We ran DFT-LDA on hexagonal NiIr₂Ti₃Si₃ [P6̄2m, #189] and found that its enthalpy of formation is -0.85 eV per atom.
We ran GGA-PBEsol on trigonal VNb₂TaC₂ [P3m1, #156] and found that its lowest zone-center optical phonon frequency (negative if imaginary) is 71.64 cm⁻¹.
We ran r²SCAN+D3(BJ) on monoclinic AlGaZn₃N₄ [Cc, #9] and found that its total (electronic + ionic) dielectric constant is 7.6.
We ran r²SCAN+rVV10 on Fe-site Mn in tetragonal NiFe₂W [P4/mmm, #123] (site fraction 1/16) (remark: doubtful: it includes the strain energy of another functional's geometry) and found that its ΔE_sub is -0.32 eV.
We ran HSE on the (110) face of tetragonal AlPtRuTi [P4mm, #99] (8.9 Å thick film) (remark: doubtful: it includes the strain energy of another functional's geometry) and found that its surface energy γ is 1.74 J m⁻².
We ran r²SCAN on orthorhombic ScGa₂YN₄ [Pmm2, #25] and found that its energy at which optical absorption first reaches 10 per micrometre is 3.436 eV, its power reflection coefficient at 589 nm is 20.96 %, its optical constant n at 589 nm is 2.689, its optical extinction coefficient at a wavelength of 589 nm is 0.000, its optical constant n at 193 nm is 2.062 and its optical extinction coefficient at a wavelength of 193 nm is 1.642.
When Mo3FeAl2C2 [Cm] is calculated with GGA-PBEsol, the mean atomic volume is 12.4 Å³ per atom.
We ran r²SCAN on the (110) surface of Fr3FeF6 [Fm-3m] (6.8 Å film) and found that its IP is 5.42 eV.
When the (100) face of tetragonal CuRhScSi₂ [I4̄m2, #119] (3.8 Å thick film) is calculated with HSE, the work function φ is 4.40 eV.
We ran LAK on a neutral Sc-on-Al antisite in orthorhombic AlGaScN₃ [Cmc2₁, #36] (24-atom host supercell, chemical potentials taken from the elemental phases) (remark: doubtful: it includes the strain energy of another functional's geometry) and found that its formation energy E_f is 0.20 eV.
We ran SevenNet-l3i5 (machine-learned potential) on Se substituting for As in Li2ThAs2 [P-3m1] (1 in 18) and found that its ΔE_sub is -1.09 eV.
When Sc-site Hf (site 1 of 3) in rhombohedral MnSc₃S₆ [R3, #146] (site fraction 1/9) is calculated with GGA-PBEsol (remark: doubtful: the average over energy may be far from the value at the Fermi level itself, and can even change the other way), the DOS within ~0.4 eV of E_F is 0.245 states/eV per atom.
We ran r²SCAN on a neutral Pt vacancy (site 4 of 5) in tetragonal Pt₁₄MoV [P4/mmm, #123] (32-atom simulation cell) and found that its average displacement of first-nearest-neighbor atoms away from the defect site is -0.075 angstrom and its largest host-atom relaxation distance is 0.092 angstrom.
We ran GGA-PBEsol on the (010) surface of Ge3SSeTe [Cm] (5.9 Å film) and found that its IP is 4.78 eV.
When the (110) face of tetragonal AgMg₃Ba₄ [P4/mmm, #123] (8.9 Å thick film) is calculated with HSE, the work function φ is 2.49 eV.
When a neutral Mg vacancy (next to 2 Ca, 9 Mg and 1 Pd) in triclinic PdMg₁₁Ca [P1̄, #2] (26-atom host supercell, chemical potentials taken from the elemental phases) is calculated with r²SCAN, the formation energy E_f is 0.94 eV.
We ran r²SCAN+SOC on Ti-site Hf in cubic Cu₄RhTi [F4̄3m, #216] (site fraction 1/4) and found that its DOS within ~0.4 eV of E_F is 0.611 states/eV per atom.
We ran HSE on monoclinic Sn₄Au₂Sr₃ [C2/m, #12] and found that its DOS within ~0.4 eV of E_F is 0.326 states/eV per atom.
We ran DFT-LDA on cubic Tl₂PdBr₆ [Fm3̄m, #225] and found that its mean atomic volume is 26.8 Å³ per atom.
When Zr substituting for Sr in SrCuAl2 [R-3m] (1 in 8) is calculated with MACE-MPA-0 (machine-learned potential), the ΔE_sub is 0.92 eV.
We ran optB88-vdW on cubic IrRuZrSc [F4̄3m, #216] (remark: doubtful: it includes the strain energy of another functional's geometry) and found that its enthalpy of formation is -0.90 eV per atom.
We ran HSE on the (100) face of orthorhombic PtSiS [Pca2₁, #29] (8.6 Å thick film) (remark: doubtful) and found that its calculated band gap E_g is 0.62 eV.
We ran SOGGA on RuCo2Pt2Al5 [Amm2] (remark: doubtful: it includes the strain energy of another functional's geometry) and found that its enthalpy of formation is -0.76 eV per atom.
When O-site S (site 5 of 8) in monoclinic Hf₂BaO₅ [C2/m, #12] (site fraction 1/30) is calculated with HSE (remark: doubtful: it includes the strain energy of another functional's geometry), the ΔE_sub is 2.98 eV.
When Zn substituting for Pd (site 4 of 5) in MnPd14Cu [P4/mmm] (1 in 28) is calculated with N12 (remark: doubtful), the net magnetic moment of the simulation cell (spin only) is 10.6 Bohr magnetons.
When the (100) face of monoclinic BiScS₃ [P2₁/m, #11] (12.2 Å thick film) is calculated with HSE, the electron affinity χ is 5.78 eV.
When a neutral Mo-on-W antisite in tetragonal MoWSi₂ [P4mm, #99] (32-atom simulation cell) is calculated with OFR2, the DOS within ~0.4 eV of E_F is 0.334 states/eV per atom.
When tetragonal Ga₂Zr₂Hf [P4/mbm, #127] is calculated with SCAN, the DOS within ~0.4 eV of E_F is 0.995 states/eV per atom.
When monoclinic MoNb₂Se₆ [C2/m, #12] is calculated with rVV10, the mean atomic volume is 22.6 Å³ per atom.
When the (11-20) surface of CsRb4I5 [R-3m] (10.4 Å film) is calculated with GGA-PBEsol, the electron affinity χ is 1.79 eV.
We ran HSE06+D3 on a sheet of monoclinic Mo₂SSe₂Te [Cm, #8] (2L) and found that its calculated minimum direct band gap is 1.679 eV.
We ran DFT-LDA on Sc4SbTe3 [C2/m] and found that its DOS within ~0.4 eV of E_F is 0.721 states/eV per atom.